DFT results

compound	space group	case	functional	remark	result
Zn2STe	Cm	Bi substituting for Te (site 2 of 3), 1 in 9	DFT (PBEsol)	-	substitutional energy 1.70 eV
NiAs-type aluminum arsenide	P63/mmc, hexagonal	Zr_Al center, substituted fraction x = 1/18	r2SCAN meta-GGA	-	cell length a 3.763 angstrom; lattice parameter c 5.983 angstrom; average distance from the impurity site to the 6 nearest atoms 2.710 angstrom; change in cell volume per atom 1.463 %
CdHg6Te7	R3m, rhombohedral	Hg_i× center, 42 atoms per supercell, pure elements as reference	vdW-DF2	doubtful: it includes the strain energy of another functional's geometry	formation enthalpy 2.66 eV
Ge2IrLaMg	I-4m2, tetragonal	(100) slab, 6.2 Å thick layer	HSE06 hybrid DFT	-	average DOS within approximately ±0.2 eV of the Fermi level 0.473 states/eV per atom
Sc2In3AlN6	Pmm2	O substituting for N (site 4 of 6), 1 in 12	r²SCAN+D3(BJ)-ATM	-	substitutional energy -1.83 eV
PbRuSn	Ima2, orthorhombic	-	r2SCAN meta-GGA	-	B0 115 GPa
AuNSr2	P21/m, monoclinic	-	r2SCAN meta-GGA	-	B0 51 GPa
AlGaNP	Cm, monoclinic	Te_P center (site 2 of 3), substituted fraction x = 1/9	r²SCAN+D3(BJ)-ATM	-	substitutional energy 2.42 eV
CuN2P	I-42d, tetragonal	Ru_Cu center, substituted fraction x = 1/8	r2SCAN meta-GGA	-	M_tot per cell 3 μB; max. atomic spin moment ms 1.846 μB
Al3As7Ga4	Imm2, orthorhombic	S_As center (site 4 of 7), substituted fraction x = 1/14	r²SCAN+D3(BJ)	-	calculated widest gap in the density of states around EF 1.411 eV; calculated energy of the lowest unoccupied state relative to the highest occupied state 0.000 eV
ordered Cd0.125Hg0.125Zn0.75Te0.375Se0.625	Cm, monoclinic	-	r2SCAN meta-GGA	-	formation energy from the elements -0.62 eV/atom
Ge2Pt3SiTi3	Imm2, orthorhombic	-	MACE-MPA-0 (machine-learned potential)	-	formation energy from the elements -0.89 eV/atom
BaPtBi3	P1	K substituting for Ba, 1 in 6	PET-MAD-S 1.6 (machine-learned potential)	-	substitutional energy 1.36 eV
W2N3	P63/mmc	B substituting for N (3-fold site), 1 in 24	SG4	doubtful: it includes the strain energy of another functional's geometry	substitutional energy -3.58 eV
magnesium pyrovanadate	C2/m, monoclinic	F_O center (4-fold site), substituted fraction x = 1/21	r2SCAN meta-GGA	-	M_tot per cell 1 μB; max. atomic spin moment ms 0.706 μB
Ba3Ge2NiO8	P-3m1, trigonal	-	r2SCAN meta-GGA	-	cell length a 5.699 angstrom; lattice parameter c 7.381 angstrom